Calculated properties

We ran ωB97X-D3(BJ) on gaseous YMeCl2⁻ (doublet, anion of: dichloro(methyl)yttrium) and found that its vibrational zero-point energy is 0.945 eV, its min. harmonic vib. freq. is 33 cm⁻¹ and its max. harmonic vib. freq. is 3068 cm⁻¹.

We ran optB88-vdW//r²SCAN+rVV10 on the reaction [CH3O3S]* + Ru(tmm)(CO)3 → [CH3O3S]Ru(tmm)(CO)2* + CO (Ru(tmm)(CO)3 = tricarbonyl(trimethylenemethane)ruthenium) at a full inhibitor layer of methanesulfonic acid (bound by MeSO3H + NH2* → CH3SO3* + NH3; 3.4 per nm²), less one molecule per cell, on a-Si3N4 with an areal density of 4.3 per nm² for NH2 and 4.3 per nm² for NH (supercell area of 1.16 nm²) (remark: not checked against measurements; an unconfirmed saddle; its edge-sharing tetrahedra may be unusually reactive; one patch of a glass that a learned potential made; the slab has a lower form) and found that its energy of the transition state with respect to the separated reactants is 1.04 eV and its activation energy E_a referenced to the adsorbed state is 1.88 eV.

When the reaction CH3C(CH)O* + O* → CH3C(C)O* + OH* on Mo(110) is calculated with rev-vdW-DF2 (remark: this method missed its lab check), the E_a relative to separately adsorbed reactants is 1.26 eV.

When a Ti atom (bonded to 5 N at 2.00 to 2.11 Å; in the electrode's outer plane) in a stack of amorphous Al2O3 between TiN(001) electrodes is calculated with r²SCAN (remark: one small model of the interface; the stack has a lower, rebuilt form), the topological (Bader) charge of Ti in the ground state is 1.87 e.

When the dissociation of adsorbed CH3NCH2 into adsorbed CH3NCH and adsorbed H on the Ru/Si-terminated (110) surface of CsCl-type RuSi is calculated with optB88-vdW//rev-vdW-DF2 (remark: the same calculation in rev-vdW-DF2 missed its lab check), the activation barrier relative to the adsorbed reactant is 0.67 eV and the E_TS relative to the gas-phase reactant is -0.56 eV.

We ran HSE06 (relaxed in HSE06) on a self-trapped hole center in the peroxide configuration (q = +2) in a low-density (5.53 g/cm³) a-InGaZnO4 model (remark: a learned potential made the glass; not checked against measurements, and a related check on crystals missed) and found that its standard deviation over sites at the top of the valence band of the effective correlation energy U is 0.62 eV.

We ran harmonic transition-state theory on rev-vdW-DF2 on the reaction SiClI* → SiI* + Cl* on Si-terminated NbSi2(10-12) (remark: this method missed its lab check on barriers; a pose with a barely broken bond is lower) and found that its common logarithm of the rate constant of the back reaction in s⁻¹ per site, at 300 °C and unit coverages is 2.5.

We ran ωB97M-V/SMD//B3LYP-D4 on the aqueous oxidation of the Ge-Sn bond of GeF3-SnH3 (a cluster model of GeSn) by H2O2 (3 further explicit waters, etchant at 1 mol/L, multistep oxidation) (remark: this method missed its lab check; the vibrations don't confirm a saddle) and found that its first transition-state free energy referenced to the reactants at infinite separation (tin–oxygen bond formation, 25 °C) is 38.8 kJ mol⁻¹.

When the reaction O-H* + AlMe2(OiPr) → O-AlMe(OiPr)* + CH4 (AlMe2(OiPr) = isopropoxodimethylaluminium) at a full inhibitor layer of acetic acid (bound by AcOH + OH* → C2H3O2* + H2O; 3.4 per nm²) on a-SiO2 slab with 4.1 surface OH per nm² (supercell area of 1.45 nm²) is calculated with r²SCAN+rVV10 (remark: not checked against measurements; one patch of a glass that a learned potential made; the separated products may be too high; the slab has a lower form), the reaction energy between isolated reactants and isolated products is -2.46 eV.

When Pd5MgP in P4/mmm ((001)-oriented single crystal, current direction [100], completely diffuse boundary scattering at the surfaces) is calculated with r²SCAN + a Boltzmann size-effect model (remark: not checked against measurements; its bulk resistivity comes from a calculation that missed its lab check), the electrical resistivity as a 5 nm thin film at 295 K is 23.8 μΩ·cm, the electrical resistivity as a 10 nm thin film at 295 K is 18.8 μΩ·cm and the electrical resistivity as a 20 nm thin film at 295 K is 15.8 μΩ·cm.

When a silicon-on-hafnium substitution adjacent to a carbon-on-oxygen substitution in monoclinic hafnium dioxide in P2_1/c (charge +2, at a 3-fold site of O, C1 symmetry, local vibrational mode: the highest of 2) is calculated with PBEsol at r²SCAN's lattice (remark: its lab check passed, but had no case like this), the harmonic wavenumber is 1022 cm⁻¹.

We ran r²SCAN+rVV10 on the reaction O(surface) + H2S(g) → S(surface) + H2O(g) on initially bare anatase TiO2(101), after replacing 1.7 O per nm² by S (cell area 1.16 nm²) (remark: not checked against measurements) and found that its coverage-averaged reaction energy, 0 → this coverage is 0.21 eV and its interval-averaged reaction energy (coverage from 0.9/nm² to the current coverage) is 0.20 eV.